## bimolecular gas-phase exchange W(CH₃)₆ + AlH₃ → WH(CH₃)₅ + AlH₂(CH₃)
ωB97X-D3(BJ) results
new W–H bond length in the first product: 1.68 Å
MBO of the newly formed W–H bond in product 1: 0.91
W Hirshfeld charge (first product): 0.58 e
length of the newly formed Al–C bond in the second product: 1.95 Å
second-product Mayer bond order for the newly created Al–C bond: 1.07
Hirshfeld charge on Al in the second product: 0.52 e